Task: estimate the a dielectric-dependent hybrid with spin–orbit coupling result for K0.5Ag0.5NbO3/Ba0.5Sr0.5TiO3 on Ba0.5Sr0.5TiO3(001) (remark: this method failed a lab check: barrier for electrons).
Answer: electron barrier from the first layer into the second 0.504 eV

Q: What does HSE06 with spin–orbit coupling give for the GaAsP (6.25% P)/In0.375Al0.5625Ga0.0625P interface on GaP0.6875Sb0.3125(001)?
A: The electron barrier from the first layer into the second is 0.021 eV, the hole barrier from the first layer into the second is 0.755 eV, the calculated first layer's gap is 1.366 eV and the calculated second layer's gap is 2.142 eV.

Task: estimate the HSE06 with spin–orbit coupling result for the InAlN (18.75% In)/AlGaN (31.25% Al) interface on GaN(0001).
Answer: electron barrier from the first layer into the second 0.038 eV and calculated second layer's gap 3.795 eV

Task: estimate the HSE06 with spin–orbit coupling result for the GaN/InGaN (18.75% In) interface on ZnO(0001).
Answer: electron barrier from the first layer into the second -0.457 eV, calculated first layer's gap 3.036 eV and calculated second layer's gap 2.402 eV

Q: What does a dielectric-dependent hybrid with spin–orbit coupling give for the β-Al0.25In0.25Ga1.5O3/β-Al1.5In0.25Ga0.25O3 interface on β-Ga2O3(001)?
A: The electron barrier from the first layer into the second is 0.859 eV, the calculated first layer's gap is 5.036 eV and the calculated second layer's gap is 6.210 eV.

Task: estimate the HSE06 with spin–orbit coupling result for the Al0.8125Ga0.1875As0.4375Sb0.5625/AlAsSb (37.5% Sb) interface on InP(001).
Answer: electron barrier from the first layer into the second -0.191 eV, hole barrier from the first layer into the second 0.226 eV, calculated first layer's gap 1.488 eV and calculated second layer's gap 1.523 eV

Q: What does a dielectric-dependent hybrid with spin–orbit coupling give for the La0.5Y0.5GaO3/LaAlO3 interface on LaAlO3(001) (remark: this method failed a lab check: barrier for electrons)?
A: The electron barrier from the first layer into the second is -0.494 eV.

Q: What does HSE06 with spin–orbit coupling give for Cd0.75Mg0.25Te/Hg0.3125Cd0.625Mg0.0625Te on CdTe(001)?
A: The electron barrier from the first layer into the second is -0.581 eV, the hole barrier from the first layer into the second is -0.272 eV, the calculated first layer's gap is 1.643 eV and the calculated second layer's gap is 0.790 eV.